Simulation summary

formula  space group  system  method  remark  DOS near EF (about ±0.4 eV) [states/eV per atom]
Ag3AsO4  P-43n  -  DFT-PBEsol  -  0.322
Mo7W  Im-3m  neutral Mo-on-W antisite, 32-atom cell  DFT-PBE  -  0.648
ordered In0.5Ga0.5Te  P4/mmm  Ga_Te× (next to 4 Ga and 2 In), supercell size: 32 atoms  DFT-PBEsol  -  0.370
C4PSi11  Imm2  -  GFN1-xTB (tight binding)  -  0.189
Pb2Si3Ge5  Cm  -  WC  -  0.132
Ta3Ti2C5  C2/m  -  r²SCAN+rVV10  -  0.284
LiPtGa2  Fm-3m  Zn substituting for Ga, 1 in 16  AM05  -  0.234
purple plague (AuAl2)  Fm-3m  -  DFT-r2SCAN  -  0.289
Li2PtSb  F-43m  V_Sb×, supercell size: 32 atoms  DFT-PBE  -  0.316
AuInSn2  P4mm  Ag_Au, doped with 12.5% silver  DFT-PBEsol  doubtful  0.381
hexagonal NW  P-6m2  -  LAK  -  0.512
CGeSi2  P63mc  -  GFN1-xTB (tight binding)  -  0.131
Si4TaTi  F222  Zr_Ta, doped with 16.7% zirconium  DFT-PBEsol  -  0.264
fcc Ir  Fm-3m  neutral N interstitial, 27-atom cell  DFT-PBEsol  -  0.933
RuIr3O8  C2/m  N substituting for O (site 3 of 3), 12.5% N  DFT-PBEsol  -  0.451
Cu3Sn  P63/mmc  V_Sn×, supercell size: 24 atoms  DFT-PBE  -  0.281
InMg2  P-62m  Au_Mg (12-fold site), doped with 5.56% gold  DFT-PBEsol  -  0.376
CoNiSi3V  R3m  v_V× (4-fold site), supercell size: 36 atoms  DFT-PBEsol  -  0.340
alpha-Zr  P63/mmc  (11-20) surface, 4.8 Å film  DFT-r2SCAN  -  1.440
ordered Sn0.25Si0.25Ge0.5  P63mc  Nb_Sn, ε_biaxial = +0.8%, strain plane (0001) in the ordered-cell basis, Nb doping level 12.5%  DFT-PBEsol  -  0.187
N8Nb7Ti  Pmm2  -  DFT (LDA)  -  0.283
C3Ge2Pb  P3m1  Cu_i×, supercell size: 24 atoms  TPSS  -  0.218
AsGa2N  R3m  Sn_N, 1 in every 7 substituted  DFT-PBE  -  0.143
C2TaV  P4/mmm  v_V×, supercell size: 32 atoms  DFT-r2SCAN  -  0.421
AgAlTe2  R-3m  neutral Ag-on-Al antisite, 52-atom cell  DFT (LDA)  -  0.390
MoV4Si3  I4/mcm  -  vdW-DF2  -  0.817
Cr3Si-type Mo3Si  -  -  DFT-PBE  -  0.499
HfN3TiZr  P3m1  B_i×, supercell size: 24 atoms  vdW-DF-C09  -  0.344
ordered SnS1.5Te0.5  P3m1  I_Te, 1 in every 4 substituted  PBE+D3(BJ)  -  0.265
Pd5Pt3  I4/mmm  -  DFT (LDA)  -  1.557
Ge2Si4Ta3  C2  -  DFT-PBE  -  0.312
Al5Ta3  Pmmm  +1.2% biaxial strain in the (010) plane  DFT-r2SCAN  -  0.436